DFT results

Q: What does transition-state theory on ωB97M-V//PBE0-D3(BJ) give for the gas-phase reaction SeH(OH) → Se + H2O (remark: not checked against measurements; the products need a change of spin)?
A: The log10 of the first-order rate coefficient at the high-pressure limit, in s⁻¹, at 200 °C is -6.8, the log10 of the first-order rate coefficient at the high-pressure limit, in s⁻¹, at 300 °C is -3.3 and the log10 of the first-order rate coefficient at the high-pressure limit, in s⁻¹, at 400 °C is -0.8.

Q: What does r2SCAN-D4//PBE0-D3(BJ) give for the gas-phase reaction SiH3CH2CHCH2 → CH3CHCH2 + SiH2 (remark: the same calculation in ωB97M-V missed its lab check on main-group barriers)?
A: The ΔH‡(298 K), single step is 260.3 kJ mol⁻¹.

Q: What does scalar-relativistic PBE0 give for a single gas-phase pair of neutral Ne and Cl atoms (zero of energy at infinitely separated atoms, lowest electronic state obtained) (remark: not checked against measurements)?
A: The energy relative to the separated atoms at R = 0.4 Å is 818.1 eV, the energy relative to the separated atoms at R = 0.45 Å is 622.9 eV, the energy relative to the separated atoms at R = 0.5 Å is 479.2 eV, the energy relative to the separated atoms at R = 0.6 Å is 270.8 eV, the energy relative to the separated atoms at R = 0.7 Å is 154.6 eV and the energy relative to the separated atoms at R = 0.8 Å is 91.72 eV.

Task: estimate the rev-vdW-DF2 result for the reaction 2 TaI5(g) + 11 [Al(CH3)2Cl]2(g) → Ta2Al(s) + 10 Al(CH3)2I(g) + 11 Al(CH3)Cl2(g) + 13 CH3(g) (remark: this method missed its lab check, putting depositions too far uphill).
Answer: electronic energy change of the reaction, ΔE 34.76 eV, free energy of reaction, ΔG$_r$, at 200 °C and a partial pressure of 1 bar for each gas 16.21 eV, free energy of reaction, ΔG$_r$, at 300 °C and a partial pressure of 1 bar for each gas 12.76 eV and free energy of reaction, ΔG$_r$, at 400 °C and a partial pressure of 1 bar for each gas 9.36 eV